Simulation summary

Calculations on Co(CO)2(NO) adsorbed on Co/Si-terminated CoSi(100) with rev-vdW-DF2 (remark: some starts fell apart, so it may be short-lived) yield a shortest adsorbate-to-substrate Co–Si bond distance of 2.33 Å, a nearest-neighbour distance from adsorbate Co to surface Co of 2.56 Å, a shortest adsorbate-to-substrate C–Co bond distance of 1.92 Å, a shortest adsorbate-to-substrate N–Co bond distance of 1.81 Å, a length of the longest Co-C bond within the adsorbed species of 1.91 Å and a length of the longest C-O bond within the adsorbed species of 1.18 Å.

With rev-vdW-DF2, we obtain for CoCp adsorbed on Si-terminated CoSi2(111) precovered with 16.1 Si per nm² (1.12 nm² cell) a shortest adsorbate-to-substrate Co–Si bond distance of 2.29 Å, a d_Co–C of the adsorbed species of 2.10 Å and a max. C-C bond length (adsorbate) of 1.44 Å.